DFT results

Formula, Symmetry, System, Method, Substitution energy [eV]
PdGeS2Se, "C2/m, No. 12", "Te dopant on a S site (2-fold site), 1 in every 12 substituted", r2SCAN+rVV10, 0.82
Ca-Cu-Zn compound CaCu8Zn4, "C2/m, No. 12", "Hg dopant on a Zn site, 1 in every 8 substituted", GGA-PBEsol, 0.72